Calculated properties

r²SCAN predicts that Sc4AsS3 (Cmmm, No. 65) has a D_calc of 3.96 g cm⁻³, an E_hull (compound itself excluded from the hull) of 12 meV per atom, a cohesion energy of 5.47 eV/atom and a DOS at EF of 0.46 per eV per atom.

G0W0@r2SCAN, with spin-orbit coupling where it matters, averaged at 300 K, over all directions gives AlInN2 (Pna21, No. 33) an average effective mass of holes in one-shot GW of 2.14 m_e.

r2SCAN+U predicts that elpasolite CrNaRb2F6 has a computed band gap Eg of 4.10 eV.

HSE gives Cu8SiS6 (Pmn21) a HSE06 maximum zone-center phonon frequency without the non-analytical term correction of 581 cm^-1, a dS/dΩ of the strongest Raman line within 150–450 cm⁻¹ (HSE06) of 589.2 10⁻⁹ per cm and steradian, a HSE06 differential Raman cross section per unit volume summed over all non-LO lines between 150 and 450 cm⁻¹ of 1585.7 10⁻⁹ per cm and steradian, a HSE06 peak area of the strongest Raman mode in the 150–450 cm⁻¹ region, normalized to the area of the entire spectrum of 21 % and a dominant Raman peak position (HSE06, 150–450 cm⁻¹ window) of 437 cm^-1.

Meep, on r2SCAN gives Co2Fe8Ge (C2/m, No. 12) a dense-line contrast of the mask of 95.1 % and a mask-induced best-focus difference between two pitches of 8.3 nm.

HSE gives Ba4Zr3O10 (I4/mmm) a computed minimum direct band gap of 4.90 eV, a D_calc of 6.16 g cm⁻³ and an E_hull (compound itself excluded from the hull) of 0 meV per atom.

GGA-PBEsol predicts that Ni2ScGe (P63/mmc, No. 194) has a 300 K nanowire resistivity for a square cross section 8 nm on a side of 19.8 micro-ohm cm.

G0W0@r2SCAN gives PbCaSr (Pnma, No. 62) a p-type Fermi surface complexity factor Nv*K* from G0W0 of 1.6, a G0W0 hole effective mass along the lightest direction of 0.14 m_e, a mh* (G0W0, heaviest direction) of 1.71 m_e, an assured Nv*K* for holes from single-shot GW of 1.6 and an assured hole DOS mass mdh from single-shot GW of 0.47 m_e.

r²SCAN predicts that Al3Ho4Li (I4/mmm, No. 139) has a formation energy per atom of -0.38 eV/atom.

HSE06, on the structure from r2SCAN+U+rVV10, of the electrons alone, at long wavelengths gives W5Li7O16 (P1, No. 1) a birefringence of 0.339 and an optical index n of 2.202.

r²SCAN gives IrVHf (Imma, No. 74) a G-modulus of 93 GPa and a Young's modulus of 247 GPa.

r2SCAN+rVV10 predicts that Tl6Te3S (C2/m) has a G-modulus of 8 GPa and a Young's modulus of 21 GPa.

r²SCAN gives PdLi (P-6m2, No. 187) a bulk modulus B of 88 GPa.

Ziman's formula (on r2SCAN's electron-phonon coupling, with PBEsol's spin-orbit correction) gives W3Al2Si4 (C2) a temperature coefficient of the phonon-limited resistivity at 300 K of 0.393 % per K.

r²SCAN gives Pd6PaLi (Fm-3m, No. 225) a formation energy per atom of -0.62 eV/atom.

r²SCAN predicts that Ga4SrO7 (C2/c, No. 15) has a G-modulus of 37 GPa and a Young's modulus of 100 GPa.

r²SCAN predicts that the (20-1) surface of Ni7PtGe8 (P-1) (no spin) has a surface energy γ of 1.41 J/m^2.

r2SCAN+rVV10 gives V6O11 (P-1) a magnetic moment of 0.47 μB per atom.

r²SCAN predicts that K2ZnH4 (potassium tetrahydridozincate) (Pnma, No. 62) has a magnetic moment of 0.00 μB per atom.

r2SCAN's bands fitted to HSE06's (with spin-orbit coupling) gives AlSb (aluminum antimonide) (F-43m, No. 216) a HSE06+SOC band gap of the bands used of 1.56 eV.

HSE gives ScB3O6 (C2, No. 5) a formation energy per atom of -2.82 eV/atom.

r2SCAN+rVV10 predicts that SnNi2Y2 (Immm, No. 71) has an unscreened plasma frequency along a of 4.00 eV, a b-axis plasma energy ħω_p of 2.85 eV, a plasma frequency for light polarized along c of 3.79 eV and a maximum plasma frequency over all directions of 4.00 eV.

r2SCAN+rVV10, an upper bound predicts that GaY3O6 (Cmc21, No. 36) has a ferroelectric double-well depth of 216.9 meV per atom and a polarisation reversal barrier of 216.9 meV per atom.

r2SCAN+U predicts that BaCuInF7 (P21/c) has a computed band gap Eg of 3.10 eV.